Computed values

PbCd5S3Te3 in Cm, no. 8, neutral cadmium-site vacancy (site 4 of 5), 36-atom cell
functional: PBEsol
calculated maximum bandgap in the neighbourhood of the Fermi energy: 0.410 eV
calculated ε(lowest unoccupied) − ε(highest occupied): 0.000 eV

AlB3N3As in Pm, no. 6, neutral nitrogen-site vacancy (site 2 of 3), 32-atom cell
functional: PBEsol
DOS near EF (about ±0.4 eV): 0.098 states/eV per atom

ZnIn3AsTe4 in P1, no. 1, cadmium dopant on a zinc site, 1 in 4
functional: HSE06
calculated maximum bandgap in the neighbourhood of the Fermi energy: 1.458 eV
calculated ε(lowest unoccupied) − ε(highest occupied): 1.458 eV

AgGeSiP3 (010) surface in Cm, no. 8, 3.8 Å film
functional: PBEsol
electron affinity: 4.4 eV

Ta3W3Mo in Cm, no. 8, neutral tantalum-site vacancy (site 1 of 3), 28-atom cell
functional: HSE12s
DOS near EF (about ±0.4 eV): 0.576 states/eV per atom

WRu3 (100) surface in I4/mmm, no. 139, 3.8 Å film
functional: PBEsol+DMFT
largest long-lived d-shell local moment in the paramagnetic state: 0.238 μB
largest unscreened (instantaneous) d-shell local moment: 1.585 μB
m*/m_band: 1.242

M'-YTaO4 in P2/c, Na substituting for Ta, 12.5% Na
functional: HSE06
cell parameter a: 5.182 Å
cell parameter along the b axis: 5.427 Å
lattice parameter c: 5.343 Å
average distance from the dopant site to its 6 nearest neighbors: 2.257 Å
change in cell volume per atom: 1.533 %

Mg3BN3 (0001) surface in P63/m, no. 176, 4.5 Å film
functional: sX-LDA
calculated VBM–CBM gap: 2.5 eV

Li2CdGe (110) surface in Fm-3m, no. 225, 9.0 Å film
functional: PET-MAD-S 1.6 (machine-learned potential)
surface formation energy: 0.5 J/m^2

RuPtNiAl3 in P4mm, neutral Pt vacancy, 24-atom cell
functional: SOGGA
DOS near EF (about ±0.4 eV): 0.388 states/eV per atom

V4Cr4Mo in Cm, no. 8
functional: vdW-DF2
ΔHf: -0.1 eV per atom

CaYS2 in P63/mmc, (11-20) surface, 9.7 Å film
functional: SevenNet-0 (machine-learned potential)
surface formation energy: 0.7 J/m^2